Formula, Symmetry, System, Functional, Remark, Result
"lone Mg atom adsorbed on H-covered Ge(100)-2×1 (two H per dimer, one on each Ge atom)", -, -, rev-vdW-DF2, the same calculation in r2SCAN+rVV10 missed its lab check on barriers, "ΔE_hop, easy direction 0.131 eV; adatom migration barrier for hopping in the second most favorable direction 0.190 eV"
ferroelectric orthorhombic HfO2, -, "pair made of a hydrogen interstitial defect and a tantalum substitutional on hafnium, charge -1, spin 1/2, about C1 symmetry, nucleus: Ta with 1 H at 1.82 Å and 7 O at 2.02 to 2.73 Å, part of the defect and with the most spin", DD-PBE0 on HSE06 geometries, "transition-metal guests' couplings missed their lab check; the electron may be partly the host's own; the orbital term is left out, and may be large; the isotropic part lacks core polarization", dipolar hyperfine coupling constant of ¹⁸¹Ta (T in A∥ = a_iso + 2T) 54.2 MHz
the reaction Zr(CH3CH(CH2)CH3)Cp2Cl* → ZrCp2Cl* + CH3CH(CH2)CH3* on Al-terminated D023-ZrAl3(110), -, -, r²SCAN+rVV10//rev-vdW-DF2, the same calculation in rev-vdW-DF2 missed its lab check; the saddle is mainly another motion than the bond's breaking, "intrinsic activation energy of the surface step, from the adsorbed reactant 0.55 eV"
bare bixbyite In2O3(111), -, "Ti atom (in Cl3Ti; bonded to 3 Cl, and to 3 O of the surface) of reacted TiCl4 (split into Cl3Ti (on In and O) and Cl (on In)), coverage 0.56 per nm²", r²SCAN ΔSCF on r²SCAN+rVV10 geometries, not checked against measurements; other products may be lower; less sure for a transition metal in a compound, initial-state Ti 2p3/2 chemical shift referenced to Ti bonded to 4 Cl atoms in the free TiCl4 molecule -0.39 eV
CZr, Fm-3m, tantalum interstitial defect, RPBE on r²SCAN geometries, not checked against measurements, "dissolution energy of Ta, referenced to bulk Ta 8.26 eV"
gas-phase dissociative ionization e⁻ + ZrCl(NMe2) → ZrCl + NMe2⁺ (rearranged) + 2 e⁻, -, -, r²SCAN-D4//ωB97X-D3(BJ), not checked against measurements; a ground state's spin is unsure, thermochemical threshold E_th(0 K) 9.82 eV
wurtzite AlN, -, "pair made of a titanium substitutional on aluminum and a germanium substitutional on aluminum, charge -2", DFT-r2SCAN, -, Bader effective charge of an individual N atom at a distance of 2.0 Å from the defect center -2.16 e; Bader effective charge of an individual N atom at a distance of 2.2 Å from the defect center -2.22 e; ⟨q_Bader⟩ over 2 N atoms at 2.6 Å from the defect centre -2.31 e; ⟨q_Bader⟩ over 2 Al atoms at 2.7 Å from the defect centre 2.41 e; ⟨q_Bader⟩ over 2 Al atoms at 2.9 Å from the defect centre 2.41 e; ⟨q_Bader⟩ over 2 N atoms at 3.0 Å from the defect centre -2.22 e
wurtzite-structure Al0.67Sc0.33N with 16.7% of its cation sites occupied by Y, -, "(0001) film at -2% biaxial strain, one quasi-random Al24Sc16Y8N48 cell, uniform polarization reversal through the layered hexagonal structure", HSE06 on r²SCAN+rVV10 geometries, -, calculated VBM–CBM gap (at the transition state) 2.04 eV
NTa2, P-31m, "B bound to the N vacancy, the lowest of the inequivalent N sites, B next to 6 Ta", RPBE on rescaled r²SCAN geometries, "not checked against measurements; the lowest interstitial has a host atom off its site, which may take a high barrier to reach; in the undisturbed crystal it would dissolve less, bind to vacancies more strongly and perhaps move faster", "interstitial B–vacancy binding energy without zero-point correction (positive = attractive) 2.05 eV; energy released when the vacancy captures an interstitial B atom (positive if exothermic, with r²SCAN zero-point correction) 2.05 eV"
oxygen interstitial near the heterointerface of an amorphous ZrO2 film on amorphous SiO2, -, "0.8 Å into the amorphous ZrO2 from interface 1, bonded to 2 O at charge +2, bonded to 3 Zr at charge -2, Fermi level at the VBM of amorphous ZrO2, against O2 molecules", DFT-HSE06, one site in one model; the defect moves or rebonds away from this site; not checked against measurements, ΔH_f (q = 0) 1.04 eV
amorphous In-Ga-Zn oxide (In:Ga:Zn = 10:1:1), -, "O atom (bonded to 2 In and 1 Zn; 2.73 Å from the defect) at an O vacancy holding one H (charge +1; as H on metal; the missing O was bonded to 2 Ga and 1 Zn; nearest metals Ga at 1.8 Å, Zn at 1.9 Å, Ga at 2.8 Å, Ga at 3.2 Å and In at 3.5 Å)", LAK on r²SCAN geometries, such values missed their lab check; a learned potential made the glass, ¹⁷O quadrupole coupling C_Q (eQV_zz/h) 2.73 MHz
"a-SiBCN (8 at.% H, Si28B24N54C8H10 supercell)", -, "reaction B-C + CH3OH → B-OCH3 + H-C of one molecule with one B-C bond, at one 1.6 Å bond picked as typical, with the attacked B bonded to 2 N and 1 C, and the leaving C to 4 B at angles of 108°, 118° and 119° to the bond", r²SCAN+rVV10, this method missed its lab check on reaction energies; the glass is a bond-switching model; this glass's gap and easiest reactions may be those of defects, "Δ_rE relative to the infinitely separated molecule and glass, negative if exoergic 0.67 eV"
AlCTi2, P63/mmc, "P bound to the Al vacancy, P next to 6 Ti and 6 Al", DFT-r2SCAN, not checked against measurements, "interstitial P–vacancy binding energy without zero-point correction (positive = attractive) 3.33 eV; E_b of interstitial P to the vacancy (with ZPE, E_b > 0 for attraction) 3.36 eV"
HfZrO4, Pc, "F on O's site next to interstitial H, on the O site with 1 Hf + 2 Zr neighbours at a mean 2.11 Å, net spin 1 μB at charge +1 and 0 μB at charge 0, in a metastable form at charge +1", HISS, one charge is never the lowest (negative U); such values missed their lab check, "vertical PL energy, conduction band electron captured by the defect at q = +1 1.88 eV; vertical photoionization energy for electron emission from charge state 0 5.78 eV"
O_i near the SiO2/Si3N4 interface, -, "1.4 Å into the amorphous Si3N4 from interface 2, bonded to 2 Si at charge +2, bonded to 2 Si at charge -2, Fermi level at the VBM of amorphous Si3N4, against O2 molecules", DFT-r2SCAN, one site in one model; not checked against measurements, ΔH_f (q = 0) -0.12 eV
a-InGaZnO4 at a low density of 5.53 g/cm³, -, "H atom (neighbours In at 1.98 Å (which has 4 O), In at 2.10 Å (5 O); nearest O at 2.57 and 2.67 Å) at an O vacancy with one H 2.6 Å away (charge -1; as H on metal; the missing O was bonded to 2 In and 1 Zn; the metals nearest to the vacant site are In at 1.5 Å, In at 1.9 Å, Zn at 3.3 Å, Zn at 3.4 Å and Zn at 3.5 Å)", LAK on r²SCAN geometries, "such values missed their lab check, which had only other elements; a learned potential made the glass; the structure isn't a minimum in HSE06; metals trap two of the electrons, and in HSE06 such forms are almost never as stable as charge +1; the sign means little, as η is near 1", ²H quadrupolar coupling constant (C_Q) -0.024 MHz; asymmetry parameter of the nuclear quadrupole interaction 0.95
α-cristobalite SiO2(101) with 4.9 single silanols per nm², -, "band of the C-C stretch of CH2 bonded to two C (mixed with the rock of CH2 bonded to two C; the 2nd highest in wavenumber of 4 such; one mode per cell) at the reacting site after the step O-H* + Ir(EtCp)(cod) → O-Ir(cod)* + EtCpH (cod = 1,5-cyclooctadiene), 1.6 nm² cell", rev-vdW-DF2, such values missed their lab check in r2SCAN+rVV10; the product may have lower forms, ω_harm 993 cm⁻¹
"In-Ga-Zn oxide (amorphous, 4:1:1 metal atomic ratio)", -, "Ga atom (with a share of the trapped electrons; neighbours O at 1.86, 1.88 and 2.00 Å; nearest metal Zn at 2.44 Å; 4.07 Å from the defect) at interstitial H (charge -1; as a hydroxyl; nearest metals Zn at 2.4 Å, In at 2.7 Å, In at 3.1 Å, Ga at 3.1 Å and Ga at 3.2 Å)", LAK on r²SCAN geometries, "such values missed their lab check; a learned potential made the glass; it may ionize in a larger cell; metals trap two of the electrons, and in HSE06 such forms are almost never as stable as charge +1; includes a lasting rearrangement of the glass", C_Q(⁷¹Ga) 22.8 MHz; asymmetry parameter of the nuclear quadrupole interaction 0.21
H interstitial in amorphous In-Ga-Zn-O (In:Ga:Zn = 3:1:1), -, mean over samples, r²SCAN + transition-state theory, "a learned potential made the glass; the activation energy is too high, to judge by measurements", "common logarithm of the defect's diffusion coefficient in cm² s⁻¹, charge state +1, 100 °C -18.1; common logarithm of the defect's diffusion coefficient in cm² s⁻¹, charge state +1, 200 °C -14.5"
amorphous-phase Ga2O3, -, "Ga atom (bonded to 4 O; 3.27 Å from the defect) at an O vacancy holding one H (charge +1; as H on metal; the missing O was bonded to 3 Ga; nearest metals Ga at 2.0 Å, Ga at 2.0 Å, Ga at 2.2 Å, Ga at 3.1 Å and Ga at 3.3 Å)", HSE06 on r²SCAN geometries, such values missed their lab check; a learned potential made the glass, C_Q(⁷¹Ga) 17.1 MHz
"breaking of the Si–O bond of Si(OH)2–O by HF accompanied by H3PO4 in aqueous solution, in the Si(OH)2O(SiH2O)2 ring representing strained SiO2", -, "3 further explicit waters, etchant at 1 mol/L, its parts already together, associative path", ωB97M-V/SMD//B3LYP-D4, this method missed its lab check, "electronic energy of the reactant complex relative to the isolated reactants -33.3 kJ mol⁻¹; electronic energy of transition state 1 (silicon–fluorine bond formation) referenced to the infinitely separated reactants -18.6 kJ mol⁻¹; electronic energy of the adduct intermediate relative to the separated reactants -37.4 kJ mol⁻¹; ΔE(TS2, Si–O cleavage + H transfer) vs. separated reactants -20.9 kJ mol⁻¹; electronic energy of the post-reactive complex measured from the reactants at infinite separation -69.5 kJ mol⁻¹"
TaAl3, I4/mmm, "D022 structure, in biaxial tension in (110), equal strains in the plane, free along its normal", DFT-r2SCAN, past the first instability in r2SCAN, "min. phonon freq. (14% biaxial strain, small-supercell q-points, excl. Γ acoustic modes, imaginary if < 0) -0.92 THz"
amorphous Ga-Zn oxide (Ga:Zn = 1:2), -, "Ga atom (bonded to 4 O; 3.89 Å from the defect) at interstitial H (charge +1; as a hydroxyl; nearest metals Zn at 2.4 Å, Zn at 2.5 Å, Ga at 2.6 Å, Zn at 2.7 Å and Ga at 3.4 Å)", DFT-r2SCAN, such values missed their lab check; a learned potential made the glass; includes a lasting rearrangement of the glass, C_Q(⁷¹Ga) 11.5 MHz; asymmetry parameter of the nuclear quadrupole interaction 0.84
amorphous Ga-Zn oxide (Ga:Zn = 1:5), -, "O atom (bonded to 4 Zn; 3.34 Å from the defect) at an O vacancy (charge +2; the missing O was bonded to 1 Ga and 3 Zn; nearest metals Zn at 1.8 Å, Zn at 2.1 Å, Zn at 2.3 Å, Ga at 2.5 Å and Zn at 3.2 Å)", LAK on r²SCAN geometries, such values missed their lab check; a learned potential made the glass, ¹⁷O quadrupole coupling C_Q (eQV_zz/h) -1.56 MHz
HfO2 on SiO2/Si(001), -, Si atom (bonded to 1 H at 1.57 Å and 3 Si at 2.35 to 2.39 Å; bonded to the added H; 1.9 Å into the Si from the Si/SiO2 interface at the channel's upper face) at interstitial H (charge +1; 0.9 Å into the Si from the Si/SiO2 interface at the channel's upper face) in a stack, DFT-HSE06, one small model of the interface, net charge on Si from ground-state IAO population analysis 0.12 e
"Rh growth on Rh(100) by thermal ALD, half-cycle A: Rh(CH2CHCH2)(CO)2, half-cycle B: H2O", -, "doses: 10 Pa for 2 s then 100 Pa for 10 s, with 5 s purges", a mean-field microkinetic model on optB88-vdW//rev-vdW-DF2 (worse than guessing on published processes), "this model missed its lab check; the model has no sink for the precursor's carbon, so any that stays limits growth; saturation is unsure, as dense layers rebuild the surface; self-limited growth", net areal density of Rh atoms added per cycle at 300 °C 4.5 atoms/nm²; net areal density of Rh atoms added per cycle at 400 °C 4.7 atoms/nm²
"transfer of one chlorine atom from NiCl2* to the surface, leaving NiCl*, on H-modified NiAl(110) (Al/Ni-terminated, 12.8 preadsorbed H/nm²)", -, 0.94 nm² cell, harmonic transition-state theory on rev-vdW-DF2, "this method missed its lab check on clean surfaces' barriers; the barrier may be too high, as the path starts above the reactants' lowest state; the saddle has no imaginary mode on a rigid slab; the layer rearranges into a higher form than its reference, and a lower one may exist", "log10 of the site-normalized backward rate constant in s⁻¹ at unit coverages, 300 °C 7.6; log10 of the probability of reaction per impinging gas molecule at 300 °C, provided the layer does not block it 0.0"
a Ge vacancy near the interface of Al2O3 on Ge(001), -, "4.7 Å into the Ge from interface 1, the upper (001) face of Ge against Al2O3, at a site bonded to 4 Ge", DFT-HSE06, one site in one model, "total spin magnetisation in charge state -3 1 μB; minimum germanium–germanium separation across the vacancy in the -3 charge state 3.07 Å; highest Hirshfeld atomic spin density, on Ge, q = -3 0.18 μB"
Al2O3/GaN(0001), -, Al atom (bonded to 4 O at 1.74 to 1.80 Å; 2.5 Å from the defect's centre; 1.6 Å into the amorphous Al2O3 from the interface at the N face (000-1) of GaN) at an N vacancy (charge +3; 0.9 Å into the GaN from the interface at the N face (000-1) of GaN) in a stack, r²SCAN ΔSCF on HSE06 geometries, atoms' shifts narrowly missed their lab check; one small model of the interface; the glass has partly ordered; the frozen core made Al's shifts 12% off in test molecules, defect-induced shift in the Al 2p binding energy of the same atom 1.31 eV
a-GaZnO (Ga:Zn = 1:1), -, "Ga atom (bonded to 4 O; 3.89 Å from the defect) at an O vacancy (charge 0; the missing O was bonded to 1 Ga and 3 Zn; nearest metals Zn at 1.6 Å, Zn at 1.6 Å, Zn at 1.9 Å, Ga at 2.2 Å and Ga at 3.2 Å)", DFT-r2SCAN, such values missed their lab check; a learned potential made the glass, C_Q(⁷¹Ga) 19.1 MHz; asymmetry parameter of the nuclear quadrupole interaction 0.34
N3Nb4, I4/mmm, "Os impurity, rich limits set by the pure elements or spontaneous vacancies, ignoring other compounds", RPBE on r²SCAN geometries, not checked against measurements, "equilibrium E_a for interstitial diffusion from the ground-state site, Nb-rich 5.87 eV; equilibrium E_a for interstitial diffusion from the ground-state site, N-rich 7.24 eV"
a-InGaO (In:Ga = 3:1), -, "Ga atom (bonded to 6 O at 1.87 to 2.17 Å), defect-free, quenched sample 5", LAK on r²SCAN geometries, such values missed their lab check; a learned potential made the glass, C_Q(⁷¹Ga) 13.7 MHz